At the DFT-PBEsol level, the Σ21 (4-21)[11-2] symmetric tilt grain boundary in rock-salt MgO (remark: from thin grains and few k-points, so it can be tenths of an eV off) shows a highest occupied eigenvalue relative to the bulk VBM of 0.08 eV and a lowest unoccupied state relative to the bulk CB minimum of -1.18 eV.
According to DFT-r2SCAN, the Σ83 (119)[1-10] symmetric tilt grain boundary in diamond-cubic Si (remark: from thin grains and few k-points, so it can be tenths of an eV off; a lower structure may exist; may depend on the cell's size) has a highest occupied eigenvalue relative to the bulk VBM of -0.13 eV and a lowest unoccupied state relative to the bulk CB minimum of 0.15 eV.
At the DFT-r2SCAN level, the Σ21 (111) twist grain boundary in diamond-cubic C (remark: from thin grains and few k-points, so it can be tenths of an eV off) shows a highest occupied eigenvalue relative to the bulk VBM of -0.12 eV and a lowest unoccupied state relative to the bulk CB minimum of 0.18 eV.